First-principles data

r2SCANh gives monoclinic Ba4 Mg1 O16 Sn11 (Pm, No. 6) a magnetic moment per atom of 0.00 Bohr magnetons per atom. r²SCAN predicts that a (0 1 0)-oriented orthorhombic B2 C6 Ca1 surface (Fmm2, No. 42) (remark: may be polar) has a surface energy of 1.09 J/m2. r²SCAN predicts that S in an interstitial position in orthorhombic Li5 Pd5 Sr2 (Pmmm, No. 47) has a change in total magnetization of the cell upon insertion of one S atom of 0.00 Bohr magnetons. CCSD(T) on pairs of molecules (with Hartree-Fock, MP2 and D4 for the rest) predicts that S4N2 (P42nm) has a CCSD(T) lattice energy of 87.8 kJ/mol. r²SCAN predicts that tetragonal Co4 Ge7 Ti4 (I4/mmm, No. 139) has a mass per unit volume of 7.55 g/cm^3, an E_compound − E_competing phases of 16 meV per atom, a cohesive energy (E_coh) of 4.76 eV atom⁻¹ and a density of states at the Fermi level of 0.56 per eV per atom. HSE06+MBD-FI (on r2SCAN+rVV10's structures) predicts that orthorhombic Pb1 S1 (Cmcm, No. 63) (scheme: MBD-FI, parts: layers) has a HSE06 exfoliation energy per unit area with many-body dispersion (MBD-FI) of 22.0 meV/Å^2. r²SCAN predicts that In3PS2 (Immm) has a volume of 21.5 Å^3/atom. r²SCAN predicts that orthorhombic Ag2 Ba1 F4 (Pnma, No. 62) has a mass per unit volume of 6.31 g/cm^3, an E_compound − E_competing phases of 72 meV per atom and a cohesive energy (E_coh) of 4.00 eV atom⁻¹.